DFT results

* ordered Si0.25Ge0.75O2 [C2], Al at the Si position, 1/4 substitution: MACE-MPA-0 (machine-learned potential) substitution energy 1.15 eV
* ZrTiH4 [C2/m], Bi substituting for Zr, 1 in 4: MS2 (remark: doubtful: it includes the strain energy of another functional's geometry) substitution energy 4.49 eV
* SrCdPI [Pmm2], In substituting for Cd, 1 in 8: optB88-vdW (remark: doubtful: it includes the strain energy of another functional's geometry) substitution energy 0.57 eV
* ordered ZnS0.8Se0.2 [I-4], Al at the Zn position (next to 4 S), 1/15 substitution: DFT (PBE) substitution energy 0.97 eV
* TiSnSe4 [P-3m1], Sb at the Se position (next to 3 Ti), 1/16 substitution: PBE+D3(BJ) substitution energy 1.55 eV
* CaInAl2As [P3m1], Si substituting for Al (4-fold site), 1 in 12: DFT-LDA (remark: doubtful: it includes the strain energy of another functional's geometry) substitution energy 0.50 eV
* Al4Hf2C5 [C2/m], Mo substituting for Hf, 1 in 6: LAK (remark: doubtful: it includes the strain energy of another functional's geometry) substitution energy 2.62 eV
* ordered TiSi0.875Ge0.125 [P2/m], Ga at the Si position (site 5 of 5), 1/14 substitution: MACE-MPA-0 (machine-learned potential) substitution energy 0.25 eV
* KBa2AsBr2 [Amm2], Sr at the Ba position, 1/8 substitution: MACE-MPA-0 (machine-learned potential) substitution energy 0.10 eV
* PtSeTe [Cm], Br at the Te position (site 1 of 3), 1/9 substitution: DFT (PBEsol) substitution energy 0.35 eV
* Cs2PtC2 [P-3m1], Au at the Pt position, 1/6 substitution: DFT (PBEsol) substitution energy 1.09 eV
* RuIrSi2 [P4/mmm], In at the Ir position, 1/8 substitution: r2SCAN meta-GGA (remark: doubtful: the cell's symmetry or starting geometry may have kept it from a lower structure) substitution energy 3.96 eV
* beta-NiAl, Ga at the Al position, 1/16 substitution: DFT (PBE) (remark: doubtful: it includes the strain energy of another functional's geometry) substitution energy 0.63 eV
* Ag3SBr [R3], As at the S position, 1/7 substitution: r2SCAN meta-GGA substitution energy 1.56 eV
* NaMgBO3 [C2/c], Li at the Na position, 1/6 substitution: SevenNet-l3i5 (machine-learned potential) substitution energy -0.03 eV
* Pb3ZrTi2O9 [Pm], Nb at the Ti position (5-fold site), 1/4 substitution: r2SCAN meta-GGA (remark: doubtful: it includes the strain energy of another functional's geometry) substitution energy 2.24 eV
* Ta6SnPb [Pm-3], Ga substituting for Pb, 1 in 4: DFT (PBEsol) (remark: doubtful) substitution energy -1.27 eV
* Al2PAs [Cm], Zn substituting for Al (next to 1 As and 3 P), under -3.6% of biaxial strain in the (11-20) plane ({110} on the underlying cubic axes), 1 in 18: PET-OMat-S (machine-learned potential) substitution energy 0.91 eV
* SnGe4Se2Te3 [Cm], As substituting for Se (site 2 of 2), 1 in 6: PET-OMat-S (machine-learned potential) substitution energy 0.74 eV
* Ti6CN5 [P-1], Se substituting for N (site 1 of 3), 1 in 10: DFT-LDA (remark: doubtful: it includes the strain energy of another functional's geometry) substitution energy 5.86 eV
* PbCdSeTe [R3m], As substituting for Se, 1 in 7: DFT (PBE) (remark: doubtful: it includes the strain energy of another functional's geometry) substitution energy 1.42 eV
* PdNiGeSi [Pm], Al at the Ge position (next to 2 Ge, 2 Ni and 4 Pd), 1/8 substitution: PET-OMAD-S (machine-learned potential) substitution energy -0.55 eV
* ordered CdS0.75Se0.25 [R-3m], Br at the S position (site 2 of 2), 1/12 substitution: SevenNet-l3i5 (machine-learned potential) substitution energy -0.20 eV
* WReO6 [P4/mmm], vanadium at the W position, 1/4 substitution: DFT (PBEsol) (remark: doubtful) substitution energy 1.00 eV